When tetragonal BaLa<sub>4</sub>Y<sub>4</sub> (space group I4/mmm, no. 139) is calculated with PET-OMat-S (machine-learned potential), the stiffness matrix element C44 is 18.22 GPa, the Hill-averaged Poisson ratio is 0.294, the longitudinal wave speed c<sub>L</sub> in a polycrystal is 2.773 km/s, the S-wave velocity of the polycrystalline material is 1.498 km/s and the θ<sub>D</sub> from the mean sound velocity is 149.5 K.
When tetragonal PbZrO<sub>3</sub> (space group P4mm, no. 99) is calculated with DFT (LDA), the calculated energy gap is 2.15 eV.
We ran hybrid DFT (HSE06) on monoclinic NaMg<sub>2</sub>AlSeS<sub>3</sub> (space group Cm, no. 8) (-2% biaxial strain parallel to (010)) and found that its average volume per atom is 23.1 Å³ per atom.
When Sc5Ga2C3 (space group R-3m) is calculated with DFT-PBEsol, the electronic DOS in a window of about ±0.2 eV centered on the Fermi energy is 0.918 states/eV per atom.
We ran DFT-PBEsol on orthorhombic SnPb<sub>6</sub>Si (space group Amm2, no. 38) and found that its ρ is 10.35 g/cm3, its mean nearest-neighbour (NN) spacing is 3.181 Å, its lattice parameter along the a axis is 3.529 Å, its unit cell dimension b is 11.19 Å, its lattice parameter c is 11.30 Å and its average Pb-site bond length (4 nearest neighbors) is 3.319 Å.
When tetragonal SrWNiAs<sub>2</sub> (space group I-4m2, no. 119) is calculated with hybrid DFT (HSE06) (remark: doubtful: it includes the strain energy of another functional's geometry), the formation energy from the elements is -0.46 eV/atom.
We ran DFT-PBEsol on orthorhombic Sc<sub>3</sub>BiO<sub>7</sub> (space group Cmcm, no. 63) (at the lattice parameters of Y<sub>3</sub>BiO<sub>7</sub>) and found that its calculated energy gap is 1.29 eV.
When tetragonal PtPd<sub>2</sub>Au (space group P4/mmm, no. 123) (+1% biaxial strain parallel to (001)) is calculated with HSE12s+SOC, the electronic DOS in a window of about ±0.2 eV centered on the Fermi energy is 0.875 states/eV per atom, the avg. Fermi velocity v<sub>F</sub> is 3.766 10⁵ m/s and the ⟨σ<sub>∥</sub>⟩ (tension positive) is 1.294 GPa.
We ran PET-OMat-S (machine-learned potential) on BeTe (space group P42/mnm) and found that its formation energy from the elements is -0.32 eV/atom.
We ran revTPSS on quadruple perovskite SrCu<sub>3</sub>Sn<sub>4</sub>O<sub>12</sub> (remark: doubtful: it includes the strain energy of another functional's geometry) and found that its formation energy from the elements is -1.53 eV/atom.
When trigonal Ta<sub>2</sub>WVO<sub>8</sub> (space group P3m1, no. 156) is calculated with r2SCAN+rVV10, the ρ is 8.663 g/cm3, the mean nearest-neighbour (NN) spacing is 2.038 Å, the lattice parameter along the a axis is 2.881 Å, the lattice parameter c is 19.33 Å and the average O-site bond length (3 nearest neighbors) is 2.039 Å.
When tetragonal ScMnPt<sub>2</sub> (space group P4/mmm, no. 123) is calculated with SevenNet-0 (machine-learned potential), the stiffness matrix element C44 is 44.72 GPa, the Hill-averaged Poisson ratio is 0.423, the longitudinal wave speed c<sub>L</sub> in a polycrystal is 3.898 km/s, the S-wave velocity of the polycrystalline material is 1.424 km/s and the θ<sub>D</sub> from the mean sound velocity is 189.7 K.
We ran DFT (LDA) on tetragonal Ti<sub>2</sub>FeCo (space group P4/mmm, no. 123) and found that its net magnetic moment μ is 0.00 Bohr magnetons per atom.
We ran DFT (r2SCAN) on orthorhombic Ag<sub>2</sub>CoGeSe<sub>4</sub> (space group Pmn2<sub>1</sub>, no. 31) (parallel spin alignment) and found that its average volume per atom is 24.4 Å³ per atom.
When orthorhombic BaYAgSe<sub>3</sub> (space group Cmcm, no. 63) is calculated with DFT (r2SCAN), the formation energy from the elements is -1.82 eV/atom.
When Cs3RbOI2 (space group Immm) is calculated with hybrid DFT (HSE06), the lattice parameter along the a axis is 5.735 Å, the unit cell dimension b is 5.906 Å, the lattice parameter c is 19.16 Å, the ρ is 3.859 g/cm3, the mean nearest-neighbour (NN) spacing is 3.148 Å and the smallest first-neighbour distance of rubidium is 2.867 Å.
We ran DFT (r2SCAN) on Ti2InN (space group R3m) (-3% biaxial strain in the (11-20) plane) and found that its lattice parameter c is 20.57 Å, its ρ is 6.752 g/cm3, its mean nearest-neighbour (NN) spacing is 2.258 Å, its smallest first-neighbour distance of indium is 2.902 Å, its longest In bond length in the first coordination shell is 3.130 Å and its strain perpendicular to the (11-20) plane is 2.182 %. As measured, unstrained Ti2InN (hexagonal, P63/mmc) has a density of 6.54 g/cm³ (X-ray density).
When monoclinic C<sub>2</sub>H<sub>4</sub>N<sub>2</sub>Se<sub>2</sub> (space group P2<sub>1</sub>/c, no. 14) is calculated with rVV10, the average volume per atom is 13.5 Å³ per atom.
We ran GW (G₀W₀@r2SCAN) on CdHg3Mg4S2Se6 (space group Cm) and found that its calculated energy gap is 1.10 eV.
We ran DFT (LDA) on trigonal GaBP<sub>2</sub> (space group P3m1, no. 156) (-0.8% biaxial strain parallel to (11-20)) and found that its strain-induced change in total energy is 1.431 meV atom⁻¹ and its ⟨σ<sub>∥</sub>⟩ (tension positive) is -2.005 GPa.
When Ca3Ga3Sn2VO14 (space group P321) is calculated with LDA+U, the calculated energy gap is 2.01 eV.
When murdochite-type Mg<sub>6</sub>MnO<sub>8</sub> is calculated with DFT-PBEsol (remark: doubtful: the differences between the cells may be largely numerical noise or rounding), the orbital moment of the most magnetic element is -0.017 μB.
When orthorhombic Cl (space group Pbca, no. 61) (external pressure of 8 GPa) is calculated with r2SCAN+rVV10, the CBM effective mass is 1.03 mₑ.
When orthorhombic InNbF<sub>5</sub> (space group Imma, no. 74) is calculated with DFT (r2SCAN), the electronic DOS in a window of about ±0.4 eV centered on the Fermi energy is 0.447 states/eV per atom.